Calculated properties

crystal	case	functional	remark	initial-state O 1s binding-energy shift (relative to its element's mean in the defect-free film) [eV]	initial-state O 1s binding-energy shift (relative to the same atom without the defect) [eV]
amorphous ternary oxide containing gallium and zinc in a mole ratio of 1 to 2	O atom (bonded to 1 Ga and 3 Zn; 2.75 Å from the defect) at an O vacancy (charge +2; the missing O was bonded to 4 Zn; nearest metals Zn at 2.4 Å, Zn at 2.5 Å, Zn at 2.7 Å, Zn at 2.8 Å and Zn at 3.2 Å)	r²SCAN	not checked against measurements; a learned potential made the glass; without the cell's charged background, about 0.2 eV higher per unit of positive charge; with the core hole its sign may differ	0.77	0.33
amorphous In-Ga oxide (In:Ga = 1:1)	O atom (bonded to 2 In and 1 Ga; 3.34 Å from the defect) (the higher in shift of 2 such) at an O vacancy with one H 3.4 Å away (charge -1; as H on metal; the missing O was bonded to 3 In and 1 Ga; the metals nearest to the vacant site are In at 1.5 Å, In at 2.0 Å, Ga at 2.2 Å, In at 3.3 Å and Ga at 3.6 Å)	r²SCAN	not checked against measurements; a learned potential made the glass; metals trap two of the electrons, and in HSE06 such forms are almost never as stable as charge +1; without the cell's charged background, about 0.2 eV higher per unit of positive charge; with the core hole its sign may differ	0.15	0.10
amorphous ternary oxide containing indium and zinc in a mole ratio of 2 to 1	O atom (bonded to 3 In and 1 Zn; 3.79 Å from the defect) at interstitial H (charge -1; as H on metal; nearest metals In at 1.8 Å, In at 1.9 Å, In at 3.0 Å, In at 3.4 Å and Zn at 3.7 Å)	r²SCAN	not checked against measurements; a learned potential made the glass; usually not the lowest form at this charge; includes a lasting rearrangement of the glass; without the cell's charged background, about 0.2 eV higher per unit of positive charge; with the core hole its sign may differ	-0.14	0.12
amorphous multicomponent oxide with In, Ga and Zn cations in a mole ratio of 2:1:2	O atom (bonded to 2 In, 1 Ga and 1 Zn; 3.51 Å from the defect) at interstitial H (charge -1; as a hydroxyl; nearest metals Zn at 2.5 Å, In at 2.8 Å, In at 3.0 Å, In at 3.1 Å and Zn at 3.2 Å)	r²SCAN	not checked against measurements; a learned potential made the glass; metals trap two of the electrons, and in HSE06 such forms are almost never as stable as charge +1; without the cell's charged background, about 0.2 eV higher per unit of positive charge; with the core hole its sign may differ	-0.15	0.08
amorphous multicomponent oxide with In, Ga and Zn cations in a mole ratio of 1:4:1	O atom (bonded to 3 Ga; 2.34 Å from the defect) at an O vacancy (charge 0; the missing O was bonded to 3 Ga; nearest metals Ga at 1.5 Å, Ga at 1.7 Å, Ga at 2.5 Å, Ga at 3.3 Å and Ga at 3.5 Å)	r²SCAN	not checked against measurements; a learned potential made the glass; with the core hole its sign may differ	0.24	0.15
amorphous In-Ga-Zn oxide (In:Ga:Zn = 2:3:1)	O atom (bonded to 2 In and 1 Ga; 3.44 Å from the defect) at interstitial H (charge -1; as H on metal; nearest metals In at 1.9 Å, In at 1.9 Å, In at 2.8 Å, Ga at 3.0 Å and Ga at 3.1 Å)	r²SCAN	not checked against measurements; a learned potential made the glass; usually not the lowest form at this charge; includes a lasting rearrangement of the glass; without the cell's charged background, about 0.2 eV higher per unit of positive charge; with the core hole its sign may differ	-0.68	-0.17
amorphous ternary oxide containing indium and gallium in a mole ratio of 2 to 1	O atom (bonded to 3 In; 3.92 Å from the defect) at interstitial H (charge -1; as H on metal; nearest metals Ga at 1.7 Å, In at 1.9 Å, Ga at 3.0 Å, In at 3.2 Å and In at 3.4 Å)	r²SCAN	not checked against measurements; a learned potential made the glass; the structure isn't a minimum in HSE06; usually not the lowest form at this charge; without the cell's charged background, about 0.2 eV higher per unit of positive charge; with the core hole its sign may differ	-0.32	-0.04
amorphous InGaZnO4 (cooled at 3 K/ps)	O atom (bonded to 2 Ga and 1 Zn; 2.28 Å from the defect) at an O vacancy with one H 2.4 Å away (charge -1; as H on metal; the missing O was bonded to 2 Ga and 1 Zn; the metals nearest to the vacant site are Zn at 1.4 Å, Ga at 1.4 Å, Ga at 2.0 Å, Zn at 3.4 Å and Zn at 3.7 Å)	r²SCAN	not checked against measurements; a learned potential made the glass; it may ionize in a larger cell; metals trap two of the electrons, and in HSE06 such forms are almost never as stable as charge +1; without the cell's charged background, about 0.2 eV higher per unit of positive charge; with the core hole its sign may differ	-0.10	0.48
amorphous ternary oxide containing gallium and zinc in a mole ratio of 1 to 1	O atom (bonded to 2 Ga and 1 Zn; 2.44 Å from the defect) at an O vacancy (charge +2; the missing O was bonded to 1 Ga and 3 Zn; nearest metals Ga at 2.1 Å, Zn at 2.2 Å, Zn at 2.3 Å, Zn at 2.4 Å and Zn at 3.7 Å)	r²SCAN	not checked against measurements; a learned potential made the glass; without the cell's charged background, about 0.2 eV higher per unit of positive charge; with the core hole its sign may differ	0.14	0.88
amorphous multicomponent oxide with In, Ga and Zn cations in a mole ratio of 1:2:1	O atom (bonded to 2 In and 1 Ga; 3.37 Å from the defect) at an O vacancy with one H 3.9 Å away (charge -1; as H on metal; the missing O was bonded to 2 Ga and 1 Zn; the metals nearest to the vacant site are Ga at 1.3 Å, Ga at 2.1 Å, In at 2.1 Å, Ga at 3.3 Å and Ga at 3.4 Å)	r²SCAN	not checked against measurements; a learned potential made the glass; metals trap two of the electrons, and in HSE06 such forms are almost never as stable as charge +1; without the cell's charged background, about 0.2 eV higher per unit of positive charge; with the core hole its sign may differ	-0.76	-0.01
amorphous form of Ga2O3	O atom (bonded to 4 Ga; 3.67 Å from the defect) at an O vacancy holding one H (charge -1; as H on metal; the missing O was bonded to 3 Ga; nearest metals Ga at 1.5 Å, Ga at 1.7 Å, Ga at 2.0 Å, Ga at 3.1 Å and Ga at 3.3 Å)	r²SCAN	not checked against measurements; a learned potential made the glass; metals trap two of the electrons; without the cell's charged background, about 0.2 eV higher per unit of positive charge; with the core hole its sign may differ	0.55	0.16
amorphous ternary oxide containing indium and zinc in a mole ratio of 1 to 2	O atom (bonded to 1 In and 3 Zn; 2.98 Å from the defect) at an O vacancy holding two H (charge 0; as two H on metals; the missing O was bonded to 2 In and 2 Zn; nearest metals Zn at 1.9 Å, In at 2.4 Å, Zn at 2.6 Å, In at 2.8 Å and Zn at 3.0 Å)	r²SCAN	not checked against measurements; a learned potential made the glass; with the core hole its sign may differ	0.13	0.29